Within DFT (PBEsol), a neutral N vacancy (next to 1 In and 3 Sc) in InScN2 in P3m1 (under -1% of biaxial strain in the (0001) plane, 36-atom cell, from the pure elements) is found to have a formation enthalpy of 3.23 eV. A Sn(Ge)^{×} center (site 2 of 5) in tin germanide SnGe5 in P3m1 (Ge-rich limit, 24-atom supercell) was studied in DFT (PBE), where its formation enthalpy equals -0.09 eV.